Computed values

formula  case  functional  remark  initial-state chemical shift of the Ga 1s binding energy from its mean in the defect-free film [eV]  initial-state Ga 1s core-level binding energy shift relative to the same atom in the defect-free structure [eV]
amorphous Ga-Zn oxide (Ga:Zn = 1:1)  Ga atom (bonded to 4 O; 2.25 Å from the defect) at an O vacancy (charge +2; the missing O was bonded to 3 Ga; nearest metals Ga at 1.8 Å, Ga at 1.8 Å, Ga at 2.3 Å, Zn at 3.3 Å and Zn at 3.4 Å)  r2SCAN meta-GGA  not checked against measurements; a learned potential made the glass; includes a lasting rearrangement of the glass; without the cell's charged background, about 0.2 eV higher per unit of positive charge; with the core hole its sign may differ  0.33  -0.20
amorphous In-Ga-Zn-O (In:Ga:Zn = 5:1:6)  Ga atom (bonded to 4 O; 2.41 Å from the defect) at an O vacancy (charge +2; the missing O was bonded to 1 In, 1 Ga and 2 Zn; nearest metals Zn at 1.9 Å, Zn at 2.2 Å, Ga at 2.4 Å, In at 2.6 Å and Zn at 3.1 Å)  r2SCAN meta-GGA  not checked against measurements; a learned potential made the glass; without the cell's charged background, about 0.2 eV higher per unit of positive charge; with the core hole its sign may differ  0.43  0.29
amorphous In-Ga oxide (In:Ga = 1:5)  Ga atom (bonded to 5 O; 3.54 Å from the defect) at an O vacancy holding one H (charge -1; as H on metal; the missing O was bonded to 3 Ga; nearest metals Ga at 1.4 Å, Ga at 1.9 Å, Ga at 2.0 Å, Ga at 3.2 Å and Ga at 3.5 Å)  r2SCAN meta-GGA  not checked against measurements; a learned potential made the glass; metals trap two of the electrons, and in HSE06 such forms are almost never as stable as charge +1; without the cell's charged background, about 0.2 eV higher per unit of positive charge; with the core hole its sign may differ  -0.10  -0.07
amorphous In-Ga-Zn-O (In:Ga:Zn = 1:3:2)  Ga atom (bonded to 4 O; 3.41 Å from the defect) at an O vacancy with one H 2.5 Å away (charge -1; as H on metal; the missing O was bonded to 2 In, 1 Ga and 1 Zn; the metals nearest to the vacant site are In at 1.8 Å, In at 1.9 Å, Ga at 2.3 Å, Zn at 2.5 Å and Zn at 3.7 Å)  r2SCAN meta-GGA  not checked against measurements; a learned potential made the glass; metals trap two of the electrons, and in HSE06 such forms are almost never as stable as charge +1; without the cell's charged background, about 0.2 eV higher per unit of positive charge; with the core hole its sign may differ  0.09  -0.10